formula  space group  theory  density of states within about 0.4 eV of the Fermi level [states/eV per atom]
LaHf2Cu3In6  C2/m  r2SCAN meta-GGA  0.442